| Crystal | Symmetry | Theory | Result |
|---|---|---|---|
| La₄Ga₂Si₅Ge | C2 | DFT-r2SCAN | calculated VBM–CBM gap 0.00 eV |
| HfTa₃Pd₂Sb₆ | Fmm2 | HISS | atomic volume 20.4 Å³/atom |